Formula; System; Functional; Remark; Result
amorphous In-Ga-Zn oxide (In:Ga:Zn = 10:1:1); "O atom (bonded to 3 In; 2.96 Å from the defect) at an O vacancy holding one H (charge +1; as H on metal; the missing O was bonded to 4 In; nearest metals In at 2.1 Å, In at 2.1 Å, In at 2.5 Å, In at 2.9 Å and Zn at 3.7 Å)"; HSE06 on r2SCAN geometries; "such values missed their lab check; a learned potential made the glass"; ¹⁷O C_Q 5.24 MHz
the aqueous cleavage of the Si-P bond of Si(OH)3-PH2 (a cluster model of phosphorus-doped silicon) by HF; 3 further explicit waters, etchant at 1 mol/L, associative path; ωB97M-V/C-PCM//B3LYP-D4; this method missed its lab check; "free energy of activation ΔG_act (25 °C, max. rise from reactants or any prior minimum) 70.7 kJ mol⁻¹; decadic logarithm of the Eyring–Polanyi rate per bond in s⁻¹ at 25 °C with etchant at 1 mol dm⁻³ 0.4"
gaseous GaH2(OH); name: dihydrido(hydroxo)gallium; binary-encounter-Bethe (BEB) theory on G0W0 levels//ωB97X-D3(BJ); this method missed its lab check; maximum total electron-impact ionization cross section 5.91 Å²
amorphous indium zinc oxide with an atomic In:Zn ratio of 2:1; metal atom (of those within 4 Å) whose 1s level changes most at interstitial H (charge +1); r2SCAN ΔSCF; "not checked against measurements; a learned potential made the glass; without the cell's charged background, about 0.2 eV higher per unit of positive charge; some sites aren't minima in HSE06; some sites include a lasting rearrangement of the glass"; "Zn 2p ⟨ΔEb⟩ over 14 Zn sites (zero at the mean Zn binding energy of the film without defects) 0.36 eV; minimum Zn 2p core-level shift (CLS) across 14 Zn sites, referenced to the mean Zn binding energy in the defect-free film -0.06 eV; highest zinc 2p binding-energy shift among the 14 sites occupied by zinc, with that element's mean in the defect-free film taken as zero 0.73 eV; site-averaged Zn 2p CLS in 4-fold oxygen coordination (9 sites, site BE minus mean Zn BE in the defect-free film) 0.40 eV; site-averaged Zn 2p CLS in 5-fold oxygen coordination (4 sites, site BE minus mean Zn BE in the defect-free film) 0.15 eV"
Si2H6* on CsCl-structured RuSi(110), Ru/Si-terminated, precovered with 13.4 O nm⁻²; A = 0.97 nm²; rev-vdW-DF2; "this method missed its lab check on clean surfaces; the surface itself rearranges; it may split as it lands; an adsorbate has partly split; the layer has a lower arrangement that the search missed; may include a further rebuilding of the surface; it binds differently on the clean surface"; weakening of adsorption relative to the clean surface (positive if weaker) 2.45 eV
SiHCl3 adsorption on GaN(0001) covered by OH on 0.75 and H2O on 0.25 of the top Ga atoms; coverage 0.95 per nm², reacted: split into SiOH2Cl2 (with OH from the surface, unbound) and Cl (on Ga), 1 Si-Cl bond opened; HSE06-D3//r2SCAN+rVV10; "not checked against measurements; the slab has an unscreened polarization field; the surface is metastable, as it has a lower form; other products may be lower"; adsorption energy with surface reaction, referenced to the gas-phase molecule (exothermic negative) -1.60 eV
gaseous PH2(NEtMe); name: (ethylmethylamino)phosphine; G0W0@ωB97X-D3(BJ)//ωB97X-D3(BJ); -; "negative of the energy of occupied level 1 relative to vacuum, counted from the highest, degenerate levels grouped 8.8 eV; negative of the energy of occupied level 2 relative to vacuum, counted from the highest, degenerate levels grouped 9.7 eV; negative of the energy of occupied level 3 relative to vacuum, counted from the highest, degenerate levels grouped 12.5 eV; negative of the energy of occupied level 4 relative to vacuum, counted from the highest, degenerate levels grouped 12.8 eV; negative of the energy of occupied level 5 relative to vacuum, counted from the highest, degenerate levels grouped 13.2 eV; negative of the energy of occupied level 6 relative to vacuum, counted from the highest, degenerate levels grouped 13.5 eV"
a-InGaZnO (In:Ga:Zn = 5:1:6); "In atom (neighbours O at 2.17, 2.18, 2.19, 2.21 and 2.31 Å; nearest metal Ga at 2.91 Å; 2.02 Å from the defect) at an O vacancy holding one H (charge 0; as H on metal; the missing O was bonded to 1 In, 1 Ga and 2 Zn; nearest metals Ga at 1.6 Å, In at 2.0 Å, Zn at 2.6 Å, Zn at 2.7 Å and Zn at 2.7 Å)"; r²SCAN; "not checked against measurements; a learned potential made the glass; it may ionize in a larger cell; this method's Ga and In couplings were 30 to 70% too small in two measured radicals; the isotropic part lacks core polarization; this form is never the stable one in HSE06"; "¹¹⁵In hyperfine tensor average (Axx + Ayy + Azz)/3 1652 MHz; weakest principal hyperfine coupling to the indium-115 nucleus 1600 MHz; middle eigenvalue of the In-115 hyperfine matrix (ordered by magnitude) 1601 MHz; principal hyperfine parameter Aii of ¹¹⁵In (largest in magnitude) 1754 MHz"